Calculated properties

HSE06 hybrid DFT gives an O-vacancy defect with NH added, near the a-Al2O3/a-InGaZnO4 heterointerface (z = 5.1 Å into amorphous Al2O3, with z = 0 at interface 1) (remark: one site in one model; not checked against measurements) an Eb (positive if bound) relative to an isolated NH radical at fixed charge 0 of 6.82 eV.
r2SCAN meta-GGA gives an O-vacancy defect with NH added, near the a-SiO2/a-InGaZnO4 heterointerface (z = 0.8 Å into amorphous InGaZnO4, with z = 0 at interface 1) (remark: one site in one model; not checked against measurements) an Eb (positive if bound) relative to an isolated NH radical at fixed charge +1 of 4.69 eV and an Eb (positive if bound) relative to an isolated NH radical at fixed charge 0 of 6.32 eV.
HISS predicts that an O-vacancy defect with NH added, near the a-HfO2/a-InGa3Zn2O8 heterointerface (z = 0.7 Å into amorphous InGa3Zn2O8, with z = 0 at interface 1) (remark: one site in one model; not checked against measurements) has an Eb (positive if bound) relative to an isolated NH radical at fixed charge 0 of 4.48 eV and a binding energy relative to an isolated NH radical (positive if bound) with the Fermi level at the conduction band minimum of amorphous InGa3Zn2O8 of 4.48 eV.
r2SCAN meta-GGA gives an O vacancy with added NH near the interface of amorphous HfO2 on amorphous In2O3 (0.0 Å into the amorphous HfO2 from interface 1) (remark: one site in one model; a lower structure may be missing; the passivant doesn't stay bonded at the defect; its depth differs with its charge; not checked against measurements) an Eb (positive if bound) relative to an isolated NH radical at fixed charge +2 of 1.90 eV.